According to GGA-PBEsol, Zr3NbAl2C2 [P-3m1] (P-3m1 order with 0% unlike pairs) has an average volume per atom of 16.3 A^3/atom.